Computed values

formula & symmetry & theory & result \\
\hline
Ge₂IrNb₂ & P4/mbm & DFT-PBEsol & energy of formation -0.40 eV/atom \\
SnHfBr6 & C2/m & rev-vdW-DF2 & theoretical band gap 2.28 eV \\